Simulation summary

Task: estimate the HSE06 + SOC result for free holes in C6H3Li2N3O7 (No. 4) (remark: The holes are so heavy that they may hop rather than move in bands, which the calculation assumes).
Answer: Seebeck coefficient at 900 K (doping 1e+18 per cm³) 784 μV/K, Seebeck coefficient at 900 K (doping 1e+19 per cm³) 586 μV/K, Seebeck coefficient at 900 K (doping 1e+20 per cm³) 387 μV/K and Seebeck coefficient at 900 K (doping 1e+21 per cm³) 184 μV/K

Task: estimate the HSE06 + SOC result for free holes in Y3In3TiS8 (No. 166).
Answer: Seebeck coefficient at 900 K (doping 1e+18 per cm³) 150 μV/K, Seebeck coefficient at 900 K (doping 1e+19 per cm³) 214 μV/K and Seebeck coefficient at 900 K (doping 1e+20 per cm³) 131 μV/K